Simulation summary

| crystal | space group | functional | result |
|---|---|---|---|
| BaCaSn3 | P42/mmc | r2SCAN | Bader partial charge averaged over Ba sites 1.27 e; Bader partial charge averaged over Ca sites 1.34 e; Bader partial charge averaged over Sn sites -0.87 e |
| ZnGa7Al4 intermetallic | P-1 | r2SCAN | Bader partial charge averaged over Zn sites -0.05 e; Bader partial charge averaged over Ga sites -0.33 e; Bader partial charge averaged over Al sites 0.60 e |
| C8H18BrNO2SZn | P-1 | r2SCAN+rVV10 | Bader partial charge averaged over N sites -1.28 e; Bader partial charge averaged over H sites 0.05 e; Bader partial charge averaged over Zn sites 1.12 e; Bader partial charge averaged over C sites 0.17 e; Bader partial charge averaged over O sites -1.30 e; Bader partial charge averaged over S sites 1.25 e |
| Hf4ZnC2Sb | P-6m2 | r2SCAN | Bader partial charge averaged over Hf sites 1.66 e; Bader partial charge averaged over Zn sites -1.07 e; Bader partial charge averaged over C sites -2.27 e; Bader partial charge averaged over Sb sites -1.03 e |
| CaAgIn6 intermetallic | P4/mmm | r2SCAN | Bader partial charge averaged over Ca sites 1.43 e; Bader partial charge averaged over Ag sites -0.57 e; Bader partial charge averaged over In sites -0.14 e |
| MoPt intermetallic | Amm2 | r2SCAN | Bader partial charge averaged over Mo sites 0.76 e; Bader partial charge averaged over Pt sites -0.76 e |
| copper tantalum sulfide (CuTaS2) | P63mc | r2SCAN | Bader partial charge averaged over Cu sites 0.53 e; Bader partial charge averaged over Ta sites 1.59 e; Bader partial charge averaged over S sites -1.06 e |
| Re4O9Cl8 | P-1 | r2SCAN+rVV10 | Bader partial charge averaged over Re sites 2.63 e; Bader partial charge averaged over O sites -0.79 e; Bader partial charge averaged over Cl sites -0.43 e |
| Y2PCl2 | P-3m1 | r2SCAN+rVV10 | Bader partial charge averaged over Y sites 1.84 e; Bader partial charge averaged over P sites -2.07 e; Bader partial charge averaged over Cl sites -0.81 e |
| strontium nickel palladium oxide (Sr2NiPdO5) | Cmc21 | r2SCAN+U | Bader partial charge averaged over Sr sites 1.59 e; Bader partial charge averaged over Ni sites 1.22 e; Bader partial charge averaged over Pd sites 1.38 e; Bader partial charge averaged over O sites -1.15 e |
| calcium magnesium indium sulfide (CaMgIn4S8) | R3m | r2SCAN | Bader partial charge averaged over Ca sites 1.51 e; Bader partial charge averaged over Mg sites 1.70 e; Bader partial charge averaged over In sites 1.44 e; Bader partial charge averaged over S sites -1.12 e |
| MgNiPt4Ga2 | P4/mmm | r2SCAN | Bader partial charge averaged over Mg sites 1.64 e; Bader partial charge averaged over Ni sites 0.29 e; Bader partial charge averaged over Pt sites -0.87 e; Bader partial charge averaged over Ga sites 0.77 e |
| BaCo2AsP | I4mm | r2SCAN | Bader partial charge averaged over Ba sites 1.30 e; Bader partial charge averaged over Co sites 0.13 e; Bader partial charge averaged over As sites -0.73 e; Bader partial charge averaged over P sites -0.82 e |
| Nd7Co6Al7 intermetallic | P4/mbm | r2SCAN | Bader partial charge averaged over Nd sites 1.20 e; Bader partial charge averaged over Co sites -1.71 e; Bader partial charge averaged over Al sites 0.26 e |
| C13H11F6N4P | P21/m | r2SCAN+rVV10 | Bader partial charge averaged over C sites 0.38 e; Bader partial charge averaged over H sites 0.12 e; Bader partial charge averaged over P sites 4.00 e; Bader partial charge averaged over N sites -1.32 e; Bader partial charge averaged over F sites -0.83 e |
| YAgAu4 intermetallic | P6/mmm | r2SCAN | Bader partial charge averaged over Y sites 1.91 e; Bader partial charge averaged over Ag sites 0.11 e; Bader partial charge averaged over Au sites -0.50 e |
| Ru3Ir7 intermetallic | C2/m | r2SCAN | Bader partial charge averaged over Ru sites 0.33 e; Bader partial charge averaged over Ir sites -0.14 e |
| yttrium palladium aluminum silicide (Y2Pd4AlSi3) | P-4m2 | r2SCAN | Bader partial charge averaged over Y sites 1.78 e; Bader partial charge averaged over Pd sites -1.42 e; Bader partial charge averaged over Al sites 1.73 e; Bader partial charge averaged over Si sites 0.13 e |
| cesium palladium hydride (Cs2PdH2) | Pnnm | r2SCAN+rVV10 | Bader partial charge averaged over Cs sites 0.75 e; Bader partial charge averaged over Pd sites -0.57 e; Bader partial charge averaged over H sites -0.46 e |
| Nb12In3Sn intermetallic | Pmmm | r2SCAN | Bader partial charge averaged over Nb sites 0.28 e; Bader partial charge averaged over In sites -0.79 e; Bader partial charge averaged over Sn sites -0.98 e |
| Hf4SiC2S | P-6m2 | r2SCAN | Bader partial charge averaged over Hf sites 1.79 e; Bader partial charge averaged over Si sites -1.23 e; Bader partial charge averaged over C sites -2.24 e; Bader partial charge averaged over S sites -1.42 e |
| cesium potassium uranium telluride (Cs2KUTe4) | P2/m | r2SCAN+rVV10 | Bader partial charge averaged over Cs sites 0.76 e; Bader partial charge averaged over K sites 0.78 e; Bader partial charge averaged over U sites 1.79 e; Bader partial charge averaged over Te sites -1.02 e |
| PdPtZn intermetallic | Pm | r2SCAN | Bader partial charge averaged over Pd sites -0.19 e; Bader partial charge averaged over Pt sites -0.42 e; Bader partial charge averaged over Zn sites 0.61 e |
| palladium molybdenum oxide (Pd2MoO6) | P42/mnm | r2SCAN | Bader partial charge averaged over Pd sites 1.43 e; Bader partial charge averaged over Mo sites 2.72 e; Bader partial charge averaged over O sites -0.93 e |